DFT results

| formula | case | theory | d(H–Si) at the TS (bond formed) [Å] | TS bond length of the Ge–H bond that is cleaved [Å] | lower bound on the imaginary vibrational wavenumber of the transition state [cm^-1] |
|---|---|---|---|---|---|
| otherwise bare Si(001)-(2×1) | reaction GeH2* → GeH* + H* (decomposition of an adsorbed fragment; the group's H moves to a surface Si atom that is bonded to its site) bridging neighbouring atoms of two dimers in one row (Si and Si), slab model with a 2.36 nm² lateral cell | r2SCAN+rVV10 | 1.80 | 1.80 | 521 |